Computed values

diamond-cubic Ge (Fd-3m), S(Ge)-S(Ge) pair, at the measured lattice, charge +2, D3d symmetry, atom: one of the defect's two S, with 3 Ge as neighbours by r2SCAN → maximum eigenvalue of the atom's 3×3 on-site Hessian block (all other atoms frozen) 8.53 eV/Å², second-largest eigenvalue of the single-atom Hessian (all other atoms frozen) 8.52 eV/Å², on-site IFC (softest axis, other atoms fixed) 4.36 eV/Å²
beta-Ga2O3, Be(Ga), charge -1, at a 4-fold site of Ga, Cs symmetry, atom: the defect's Be, with 4 O as neighbours by r2SCAN → maximum eigenvalue of the atom's 3×3 on-site Hessian block (all other atoms frozen) 15.6 eV/Å², second-largest eigenvalue of the single-atom Hessian (all other atoms frozen) 12.1 eV/Å², on-site IFC (softest axis, other atoms fixed) 6.77 eV/Å²
2H-MoS2 (P63/mmc), C(S)-Se(S) pair, 2H polytype, at the measured lattice, charge 0, C3v symmetry, atom: the defect's C, with 3 Mo as neighbours by r2SCAN → maximum eigenvalue of the atom's 3×3 on-site Hessian block (all other atoms frozen) 16.5 eV/Å², second-largest eigenvalue of the single-atom Hessian (all other atoms frozen) 16.1 eV/Å², on-site IFC (softest axis, other atoms fixed) 13.5 eV/Å²
4H-SiC, P(Si)-Ti(Si) pair, 4H polytype, charge +1, C1 symmetry, atom: the defect's P, with 4 C as neighbours by r2SCAN → maximum eigenvalue of the atom's 3×3 on-site Hessian block (all other atoms frozen) 32.1 eV/Å², second-largest eigenvalue of the single-atom Hessian (all other atoms frozen) 30.0 eV/Å², on-site IFC (softest axis, other atoms fixed) 29.2 eV/Å²
2H-WSe2 (P63/mmc), Nb on W's site next to interstitial H, 2H polytype, at the measured lattice, charge 0, C2v symmetry, atom: the defect's H, with 2 W and 1 Nb as neighbours by r2SCAN → maximum eigenvalue of the atom's 3×3 on-site Hessian block (all other atoms frozen) 7.25 eV/Å², second-largest eigenvalue of the single-atom Hessian (all other atoms frozen) 6.82 eV/Å², on-site IFC (softest axis, other atoms fixed) 2.37 eV/Å², EZP(H) − EZP(D) in the harmonic approximation 64 meV
wurtzite AlN (P63mc), B on Al's site next to Ca on Al's site, charge +1, C1 symmetry, atom: the defect's B, with 3 N as neighbours by r2SCAN → maximum eigenvalue of the atom's 3×3 on-site Hessian block (all other atoms frozen) 35.6 eV/Å², second-largest eigenvalue of the single-atom Hessian (all other atoms frozen) 25.4 eV/Å², on-site IFC (softest axis, other atoms fixed) 17.0 eV/Å²
alpha-Al2O3, Ca(Al)-Si(Al) pair, charge -2, C1 symmetry, atom: the defect's Si, with 3 O as neighbours by r2SCAN → maximum eigenvalue of the atom's 3×3 on-site Hessian block (all other atoms frozen) 37.2 eV/Å², second-largest eigenvalue of the single-atom Hessian (all other atoms frozen) 32.8 eV/Å², on-site IFC (softest axis, other atoms fixed) 24.5 eV/Å²
zincblende InP (F-43m), Be(In)-O(P) pair, charge 0, C3v symmetry, atom: the defect's Be, with 3 P as neighbours by r2SCAN → maximum eigenvalue of the atom's 3×3 on-site Hessian block (all other atoms frozen) 8.77 eV/Å², second-largest eigenvalue of the single-atom Hessian (all other atoms frozen) 8.77 eV/Å², on-site IFC (softest axis, other atoms fixed) 3.29 eV/Å²
c-In2O3, Si(In)-Ti(In) pair, charge +2, C1 symmetry, atom: the defect's Si, with 4 O as neighbours by r2SCAN → maximum eigenvalue of the atom's 3×3 on-site Hessian block (all other atoms frozen) 35.0 eV/Å², second-largest eigenvalue of the single-atom Hessian (all other atoms frozen) 32.8 eV/Å², on-site IFC (softest axis, other atoms fixed) 28.6 eV/Å²